Simulation summary

Compound  System  Functional  Remark  Perpendicular distance d of the centre of mass from the sheet's central plane [Å]  Radial distance of the mass center from the surface normal through the defect center [Å]  Angle between the line from the molecule's N to the mean of its H and the normal that points away from the sheet [degrees]  Charge carried by the molecule according to Bader partitioning [e]  Shortest N(molecule)–Mo(sheet) distance [Å]  Longest of the molecule's N-H bond lengths [Å]
isolated NH3 molecule on an unsupported 1H-MoS2 monolayer containing a one-ring hole (three Mo columns and three S columns removed)  chemisorbed  r²SCAN+rVV10  one such state, which may not be the lowest  0.55  1.47  80  0.09  2.20  1.028